{"formula": "Hg3GeTe2F6", "sg": "C2/m", "xc": "r2SCAN+rVV10", "V_zz(Ge) [×10²¹ V/m²]": 1.06, "asymmetry parameter η of the Ge EFG tensor": 0.31, "magnitude of C_Q(Ge) [MHz]": 5.02, "highest Ge NQR frequency [MHz]": 0.831, "V_zz(Te) [×10²¹ V/m²]": -15.5, "asymmetry parameter η of the Te EFG tensor": 0.92}
{"formula": "ScFePd4Ga2 intermetallic", "sg": "P4/mmm, no. 123", "xc": "r2SCAN", "V_zz(Sc) [×10²¹ V/m²]": 0.02, "V_zz(Pd) [×10²¹ V/m²]": -3.50, "asymmetry parameter η of the Pd EFG tensor": 0.49, "magnitude of C_Q(Pd) [MHz]": 55.8, "highest Pd NQR frequency [MHz]": 16.0}
{"formula": "Y2Au4Zn3", "sg": "Cmce", "xc": "r2SCAN", "V_zz(Y) [×10²¹ V/m²]": 2.24, "asymmetry parameter η of the Y EFG tensor": 0.06}
{"formula": "Fr2PbBi2 intermetallic", "sg": "C2/m, no. 12", "xc": "r2SCAN+rVV10", "V_zz(Pb) [×10²¹ V/m²]": 11.4, "asymmetry parameter η of the Pb EFG tensor": 0.81}
{"formula": "kröhnkite-type Na2Cd(SeO4)2·2H2O", "xc": "r2SCAN", "V_zz(Se) [×10²¹ V/m²]": -2.03, "asymmetry parameter η of the Se EFG tensor": 0.57}
{"formula": "Sc4CuZn2Ga intermetallic", "sg": "R-3m, no. 166", "xc": "r2SCAN", "V_zz(Cu) [×10²¹ V/m²]": 0.62, "asymmetry parameter η of the Cu EFG tensor": 0.00, "magnitude of C_Q(Cu) [MHz]": 3.30, "highest Cu NQR frequency [MHz]": 1.65, "V_zz(Zn) [×10²¹ V/m²]": 0.35, "asymmetry parameter η of the Zn EFG tensor": 0.00}
{"formula": "ordered BaIn1.5Ga2Al0.5", "sg": "P-4m2, no. 115", "xc": "r2SCAN", "V_zz(Ba) [×10²¹ V/m²]": 3.35, "asymmetry parameter η of the Ba EFG tensor": 0.11, "magnitude of C_Q(Ba) [MHz]": 19.1, "highest Ba NQR frequency [MHz]": 9.57, "V_zz(Al) [×10²¹ V/m²]": -1.78, "asymmetry parameter η of the Al EFG tensor": 0.00}
{"formula": "AlTaO4", "sg": "P21/c", "xc": "r2SCAN", "V_zz(Al) [×10²¹ V/m²]": 0.39, "asymmetry parameter η of the Al EFG tensor": 0.97, "magnitude of C_Q(Al) [MHz]": 1.40, "highest Al NQR frequency [MHz]": 0.371, "V_zz(Ta) [×10²¹ V/m²]": -27.9, "asymmetry parameter η of the Ta EFG tensor": 0.29}
{"formula": "NiIrSn2 intermetallic", "sg": "P-3m1, no. 164", "xc": "r2SCAN", "V_zz(Ni) [×10²¹ V/m²]": -5.16, "asymmetry parameter η of the Ni EFG tensor": 0.00, "magnitude of C_Q(Ni) [MHz]": 20.2, "highest Ni NQR frequency [MHz]": 10.1, "V_zz(Sn) [×10²¹ V/m²]": 8.83, "asymmetry parameter η of the Sn EFG tensor": 0.00}
{"formula": "ZnC2O4", "sg": "P21/c, no. 14", "xc": "r2SCAN", "V_zz(Zn) [×10²¹ V/m²]": -8.10, "asymmetry parameter η of the Zn EFG tensor": 0.71, "magnitude of C_Q(Zn) [MHz]": 23.9, "highest Zn NQR frequency [MHz]": 6.63, "V_zz(C) [×10²¹ V/m²]": 3.97, "asymmetry parameter η of the C EFG tensor": 0.35}
{"formula": "Sr4InBi8 intermetallic", "sg": "Pmm2, no. 25", "xc": "r2SCAN+rVV10", "V_zz(In) [×10²¹ V/m²]": -2.77, "asymmetry parameter η of the In EFG tensor": 0.50, "magnitude of C_Q(In) [MHz]": 51.8, "highest In NQR frequency [MHz]": 8.45}
{"formula": "Sr3B2Se6", "sg": "C2/c, no. 15", "xc": "r2SCAN+rVV10", "V_zz(B) [×10²¹ V/m²]": 2.44, "asymmetry parameter η of the B EFG tensor": 0.05, "magnitude of C_Q(B) [MHz]": 2.40, "highest B NQR frequency [MHz]": 1.20}
{"formula": "ordered LaCu2Ga0.5Al0.5", "sg": "P-3m1, no. 164", "xc": "r2SCAN", "V_zz(La) [×10²¹ V/m²]": -10.1, "asymmetry parameter η of the La EFG tensor": 0.00, "magnitude of C_Q(La) [MHz]": 50.2, "highest La NQR frequency [MHz]": 10.8, "V_zz(Ga) [×10²¹ V/m²]": 4.10, "asymmetry parameter η of the Ga EFG tensor": 0.00}
{"formula": "C12H32Au2Cl8N2O6", "sg": "P-1, no. 2", "xc": "r2SCAN+rVV10", "V_zz(N) [×10²¹ V/m²]": -2.43, "asymmetry parameter η of the N EFG tensor": 0.76, "magnitude of C_Q(N) [MHz]": 1.20, "highest N NQR frequency [MHz]": 1.13}
{"formula": "Mg2RhGa3 intermetallic", "sg": "P63/mmc, no. 194", "xc": "r2SCAN", "V_zz(Mg) [×10²¹ V/m²]": 0.77, "asymmetry parameter η of the Mg EFG tensor": 0.00, "magnitude of C_Q(Mg) [MHz]": 3.68, "highest Mg NQR frequency [MHz]": 1.11, "V_zz(Rh) [×10²¹ V/m²]": -2.43, "asymmetry parameter η of the Rh EFG tensor": 0.00}
{"formula": "Tl4CaCdO8", "sg": "R3m", "xc": "r2SCAN", "V_zz(Ca) [×10²¹ V/m²]": -0.15, "asymmetry parameter η of the Ca EFG tensor": 0.00, "magnitude of C_Q(Ca) [MHz]": 0.146, "highest Ca NQR frequency [MHz]": 0.031, "V_zz(Cd) [×10²¹ V/m²]": -1.75, "asymmetry parameter η of the Cd EFG tensor": 0.00}
{"formula": "silver rhodium fluoride (AgRhF6)", "sg": "Fm-3m, no. 225", "xc": "r2SCAN", "V_zz(Ag) [×10²¹ V/m²]": -1.52, "asymmetry parameter η of the Ag EFG tensor": 0.00, "V_zz(Rh) [×10²¹ V/m²]": -22.9, "asymmetry parameter η of the Rh EFG tensor": 0.00, "V_zz(F) [×10²¹ V/m²]": 19.3, "asymmetry parameter η of the F EFG tensor": 0.29}
{"formula": "InRaIO6", "sg": "P312, no. 149", "xc": "r2SCAN", "V_zz(Ra) [×10²¹ V/m²]": -27.6, "asymmetry parameter η of the Ra EFG tensor": 0.00, "V_zz(In) [×10²¹ V/m²]": 7.34, "asymmetry parameter η of the In EFG tensor": 0.00, "magnitude of C_Q(In) [MHz]": 137, "highest In NQR frequency [MHz]": 22.8}
{"formula": "RbLaCdS3", "sg": "Cmcm", "xc": "r2SCAN+rVV10", "V_zz(Rb) [×10²¹ V/m²]": -0.62, "asymmetry parameter η of the Rb EFG tensor": 0.28, "magnitude of C_Q(Rb) [MHz]": 2.00, "highest Rb NQR frequency [MHz]": 1.01, "V_zz(La) [×10²¹ V/m²]": -6.61, "asymmetry parameter η of the La EFG tensor": 1}
{"formula": "niobium palladium silicide (NbPdSi)", "sg": "Pnma, no. 62", "xc": "r2SCAN", "V_zz(Nb) [×10²¹ V/m²]": -2.64, "asymmetry parameter η of the Nb EFG tensor": 0.52, "magnitude of C_Q(Nb) [MHz]": 20.4, "highest Nb NQR frequency [MHz]": 3.32, "V_zz(Si) [×10²¹ V/m²]": 1.21, "asymmetry parameter η of the Si EFG tensor": 0.06}
{"formula": "nickel palladium oxide (Ni6PdO8)", "sg": "Fm-3m, no. 225", "xc": "r2SCAN+U", "V_zz(Ni) [×10²¹ V/m²]": -0.63, "asymmetry parameter η of the Ni EFG tensor": 0.97, "magnitude of C_Q(Ni) [MHz]": 2.48, "highest Ni NQR frequency [MHz]": 1.42}
{"formula": "strontium ruthenium boride (SrRu2B2)", "sg": "I4/mmm, no. 139", "xc": "r2SCAN", "V_zz(Sr) [×10²¹ V/m²]": -12.6, "asymmetry parameter η of the Sr EFG tensor": 0.00, "magnitude of C_Q(Sr) [MHz]": 93.2, "highest Sr NQR frequency [MHz]": 15.5, "V_zz(Ru) [×10²¹ V/m²]": 16.8, "asymmetry parameter η of the Ru EFG tensor": 0.00}
{"formula": "C4H14Cl2N2OV", "sg": "C2/c, no. 15", "xc": "r2SCAN+rVV10", "V_zz(Cl) [×10²¹ V/m²]": 9.34, "asymmetry parameter η of the Cl EFG tensor": 0.40, "magnitude of C_Q(Cl) [MHz]": 18.5, "highest Cl NQR frequency [MHz]": 9.47}
{"formula": "CaTeO3", "sg": "Pnma, no. 62", "xc": "r2SCAN", "V_zz(Ca) [×10²¹ V/m²]": 1.92, "asymmetry parameter η of the Ca EFG tensor": 0.49, "magnitude of C_Q(Ca) [MHz]": 1.89, "highest Ca NQR frequency [MHz]": 0.395, "V_zz(Te) [×10²¹ V/m²]": -44.0, "asymmetry parameter η of the Te EFG tensor": 0.18}
{"formula": "Pt2MnIn", "sg": "I4/mmm", "xc": "r2SCAN", "V_zz(Mn) [×10²¹ V/m²]": -2.09, "asymmetry parameter η of the Mn EFG tensor": 0.00, "magnitude of C_Q(Mn) [MHz]": 16.6, "highest Mn NQR frequency [MHz]": 4.99, "V_zz(In) [×10²¹ V/m²]": -2.64, "asymmetry parameter η of the In EFG tensor": 0.00}
{"formula": "copper gold gallium antimonide (CuAu7Ga2Sb2)", "sg": "I4/mmm, no. 139", "xc": "r2SCAN", "V_zz(Cu) [×10²¹ V/m²]": -0.32, "asymmetry parameter η of the Cu EFG tensor": 0.07, "magnitude of C_Q(Cu) [MHz]": 1.71, "highest Cu NQR frequency [MHz]": 0.856, "V_zz(Ga) [×10²¹ V/m²]": -11.4, "asymmetry parameter η of the Ga EFG tensor": 0.00}
{"formula": "wurtzite MgO", "xc": "r2SCAN", "V_zz(Mg) [×10²¹ V/m²]": 0.68, "asymmetry parameter η of the Mg EFG tensor": 0.00, "magnitude of C_Q(Mg) [MHz]": 3.28, "highest Mg NQR frequency [MHz]": 0.985, "V_zz(O) [×10²¹ V/m²]": -0.196, "asymmetry parameter η of the O EFG tensor": 0.00}
{"formula": "K2MnHf3S8", "sg": "R3m", "xc": "r2SCAN+rVV10", "V_zz(Mn) [×10²¹ V/m²]": 0.65, "asymmetry parameter η of the Mn EFG tensor": 0.02, "magnitude of C_Q(Mn) [MHz]": 5.18, "highest Mn NQR frequency [MHz]": 1.56, "V_zz(Hf) [×10²¹ V/m²]": 6.49, "asymmetry parameter η of the Hf EFG tensor": 0.22}
{"formula": "barium rhodium oxide (Ba2RhO4)", "sg": "I4/mmm, no. 139", "xc": "r2SCAN", "V_zz(Ba) [×10²¹ V/m²]": 0.06, "asymmetry parameter η of the Ba EFG tensor": 0.00, "magnitude of C_Q(Ba) [MHz]": 0.347, "highest Ba NQR frequency [MHz]": 0.173, "V_zz(Rh) [×10²¹ V/m²]": -6.78, "asymmetry parameter η of the Rh EFG tensor": 0.00}
{"formula": "TiBrCl2", "sg": "Amm2, no. 38", "xc": "r2SCAN+U+rVV10", "V_zz(Ti) [×10²¹ V/m²]": -9.56, "asymmetry parameter η of the Ti EFG tensor": 0.05, "magnitude of C_Q(Ti) [MHz]": 57.1, "highest Ti NQR frequency [MHz]": 12.2, "V_zz(Br) [×10²¹ V/m²]": -15.8, "asymmetry parameter η of the Br EFG tensor": 0.52}
{"formula": "Ca3ScAg4 intermetallic", "sg": "P4/mmm, no. 123", "xc": "r2SCAN", "V_zz(Sc) [×10²¹ V/m²]": 1.39, "asymmetry parameter η of the Sc EFG tensor": 0.00, "magnitude of C_Q(Sc) [MHz]": 7.38, "highest Sc NQR frequency [MHz]": 1.58}
{"formula": "Ca2AgAu3Ga4 intermetallic", "sg": "P-4m2, no. 115", "xc": "r2SCAN", "V_zz(Ca) [×10²¹ V/m²]": 1.07, "asymmetry parameter η of the Ca EFG tensor": 0.02, "magnitude of C_Q(Ca) [MHz]": 1.06, "highest Ca NQR frequency [MHz]": 0.227, "V_zz(Ag) [×10²¹ V/m²]": 2.43, "asymmetry parameter η of the Ag EFG tensor": 0.00}